First-principles data

[HISS] interstitial C near the interface of nitrided SiO2 on 4H-SiC(11-20), 0.9 Å into the 4H-SiC from interface 2, bonded to 1 C + 2 Si at charge +2, bonded to 4 Si at charge -2 (remark: one site in one model; shallow levels aren't counted; the defect moves or rebonds away from this site): stable charge with the Fermi level at the VBM of 4H-SiC = 1 e, stable charge with the Fermi level at the CBM of 4H-SiC = -2 e